Computed values

strontium titanium ruthenium oxide (Sr2TiRuO6) (space group Fm-3m, cubic) | MACE-MPA-0 (machine-learned potential) | ΔH_f -2.62 eV per atom
PdCuSn2 intermetallic (space group Fm-3m, cubic) | vdW-DF2 | ΔH_f 0.04 eV per atom
Al2In3NSb4 (space group R3m, rhombohedral) | PET-OMat-S (machine-learned potential) | ΔH_f 0.01 eV per atom
CaRuSn intermetallic (space group P4/nmm, tetragonal) | PBEsol+SOC (remark: doubtful: it includes the strain energy of another functional's geometry) | ΔH_f -0.39 eV per atom